Computed values

At the r2SCAN meta-GGA level, orthorhombic Sn4Pd in Ccce shows a N(E_F) divided by the mean N(E) on the fuller side of 0.732 and an average density of states on the fuller side of 0.43 per eV per atom.